DFT results

formula & system & method & remark & isotropic hyperfine constant a of yttrium-89 [MHz] & anisotropic ⁸⁹Y hyperfine parameter b (A∥ = a + 2b) [MHz] \\
\hline
cubic yttrium(III) oxide & Cl(O), charge -1, spin 1, about C1 symmetry, nucleus: Y with 6 O at 2.23 to 2.38 Å, 3.47 Å from the atom with the most spin & DD-PBE0 on HSE06 geometries & hardly checked against measurements for such a metal; the orbital term is left out, and may be large; the isotropic part lacks core polarization & -8.68 & -1.27 \\